Crystal, Space group, Theory, Result
monoclinic IrNi2Co2, No. 12, DFT (r2SCAN), D(EF) with spin-orbit interaction 0.83 per eV per atom; cohesive energy including spin-orbit coupling 4.94 eV per atom
rhombohedral Mn3V3Si2, No. 155, DFT (r2SCAN), magnetic moment 0.32 μB per atom